First-principles data

r2SCAN meta-GGA predicts that interstitial Ti in a-SiCN:H with 21 at.% H (defect charge +4, E_F at mid-gap, mean over cells (lowest-energy site in each)) (remark: not checked against measurements; the glass is a bond-switching model; the guest binds to a flaw of the glass in some cells; the glass settled further in some cells) has a solution energy relative to bulk Ti of 3.52 eV and a formation energy with μ_Ti set to the energy of an isolated Ti atom of -1.12 eV.
PBEsol on r2SCAN geometries predicts that a substitutional rhodium impurity at the carbon site (Rh_C) in W₂C in P3̄1m, No. 162 (energetically preferred site among the inequivalent ones) (remark: not checked against measurements) has a solution energy of Rh relative to bulk Rh and diamond of 4.49 eV.